Calculated properties

GFN1-xTB (tight binding) gives ZrTi4N5 (space group I4/m) a K_0 of 230 GPa.
CHGNet 0.3.0 (machine-learned potential) predicts that 4H-Si (space group P63/mmc) has a K_0 of 75 GPa. Experiment gives Si (Fd-3m) a bulk modulus of 98.8 GPa (300 K).
DFT-LDA gives wurtzite AlN (space group P63mc) a K_0 of 211 GPa. In experiments on it, the bulk modulus is 210.4 GPa (wurtzite, derived from measured elastic constants).
MACE-MPA-0 (machine-learned potential) gives Ni7Al2Sn2 (space group P-6m2) a K_0 of 139 GPa.